Calculated properties

The silicon–hydrogen complex (Si_B–H_i) in hexagonal BN (at the measured lattice, charge +1, spin 1/2, about Cs symmetry, nucleus: N with 3 B at 1.45 to 1.46 Å, 2.84 Å from the atom with the most spin) was studied in r2SCAN on HSE06 geometries (remark: this charge is never the stable one; in a test radical the isotropic part was over 25% off the all-electron value), where its ¹⁴N isotropic hyperfine coupling constant equals 20.7 MHz and its ¹⁴N anisotropic hyperfine constant b (A∥ = a + 2b) equals 5.26 MHz. Within PBEsol on HSE06 geometries, a sodium substitutional on aluminum (Na_Al) in 2H-AlN (charge -1, spin 1/2, about Cs symmetry, nucleus: N with 4 Al at 1.88 to 1.90 Å, 2.83 Å from the atom with the most spin, mean of 2 alike) is found to have a ¹⁴N isotropic hyperfine coupling constant of 2.14 MHz, a ¹⁴N anisotropic hyperfine constant b (A∥ = a + 2b) of 2.92 MHz, a ¹⁴N nuclear quadrupole coupling constant of -0.08 MHz and a net spin within the atom's Voronoi cell of 0.053 electrons. Within HSE06, a mercury substitutional on silicon (Hg_Si) in beta-Si3N4 (charge -3, spin 1/2, about Cs symmetry, nucleus: N with 3 Si at 1.74 to 1.76 Å, 3.15 Å from the atom with the most spin) (remark: this charge is never the stable one) is found to have a ¹⁴N isotropic hyperfine coupling constant of 6.32 MHz, a ¹⁴N anisotropic hyperfine constant b (A∥ = a + 2b) of 2.05 MHz, a ¹⁴N nuclear quadrupole coupling constant of -2.50 MHz, an EFG asymmetry parameter η of 0.02, a net spin within the atom's Voronoi cell of 0.052 electrons and an atomic s spin population ρs (PAW sphere) of 0.002 electrons. The calcium–lithium complex (Ca_Ga–Li_i) in hexagonal GaN (charge +1, spin 1/2, about Cs symmetry, nucleus: N with 3 Ga at 1.96 to 2.00 Å and 1 Ca at 2.17 Å, with the most spin) was studied in HSE06, where its ¹⁴N isotropic hyperfine coupling constant equals 33.3 MHz, its ¹⁴N anisotropic hyperfine constant b (A∥ = a + 2b) equals 36.4 MHz, its ¹⁴N nuclear quadrupole coupling constant equals 3.79 MHz, its EFG asymmetry parameter η equals 0.04, its net spin within the atom's Voronoi cell equals 0.764 electrons and its atomic s spin population ρs (PAW sphere) equals 0.021 electrons.